Calculated properties

## W2NbSb (P4_2/mmc)
PET-MAD-S 1.6 (machine-learned potential) results
formation energy per atom: 0.15 eV atom⁻¹

## SrHfP2O8 (P-3)
SevenNet-l3i5 (machine-learned potential) results
frequency of the lowest Γ-point optical mode (negative values denote imaginary frequencies): -47.56 1/cm

## Cd3PFI2 (Pm)
DFT-PBEsol results
formation energy per atom: -0.73 eV atom⁻¹

## HfZrN (P3m1)
PET-OMat-S (machine-learned potential) results
B_0: 152 GPa

## Cu2Br3Cl (Pm)
rVV10 results
remark: without LO-TO splitting
ω_max(Γ): 258 1/cm

## ZnAu2Al (P4/mmm)
r²SCAN+SOC results
DOS within ~0.2 eV of E_F: 0.216 states/eV per atom
mean Fermi velocity ⟨v_F⟩: 13.08 10⁵ m/s

## Sr2AuN (R3m)
WC results
remark: doubtful: it includes the strain energy of another functional's geometry
formation energy per atom: -0.76 eV atom⁻¹

## ScHf2N3 (P-3m1)
PET-MAD-S 1.6 (machine-learned potential) results
G_H: 152.9 GPa
Young's modulus E in the Hill approximation: 373.7 GPa
elastic stiffness c11: 417.8 GPa
elastic stiffness c12: 115.4 GPa
elastic stiffness c13: 139.3 GPa
elastic stiffness c33: 394.6 GPa

## SrCdOTe (P6_3mc), in the unit cell of SrZnOTe
DFT-r2SCAN results
static dielectric constant κ: 10.1

## 4H-SnS2, uniaxially strained by -2.4% along [11-20]
PBEsol on HSE06 bands with spin–orbit coupling results
300 K electron mobility averaged over x, y and z: 101.2 cm²/(V s)
electron mobility along the stress direction at room temperature: 92.06 cm²/(V s)
μ_n (⊥ stress, avg., 300 K): 105.7 cm²/(V s)
measured: unstrained SnS2 (P-3m1): electron mobility = 50 cm²/(V s) (single crystal)

## SiGe5P8 (Cc)
PET-MAD-S 1.6 (machine-learned potential) results
formation energy per atom: 0.12 eV atom⁻¹

## Mg3CdO4 (Pmmm), +1.5% uniaxial strain along [100], other dimensions held
LDA (VWN) results
calculated band gap: 1.74 eV

## MoN2F4 (P-1)
r²SCAN+rVV10 results
remark: doubtful
hole effective mass (harmonic mean over directions): 5.573 m_0

## BaCaPdCd (R3m)
DFT-HSE06 results
volume per atom: 33.2 Å^3/atom

## RhTeS2 (C2/m)
DFT-PBEsol results
volume per atom: 20.6 Å^3/atom

## Tl2H2TeSe (P-1)
HISS results
remark: doubtful: it includes the strain energy of another functional's geometry
energy relative to the composition-weighted average of TlHSe and TlHTe in their P-1 forms: 4.519 meV per atom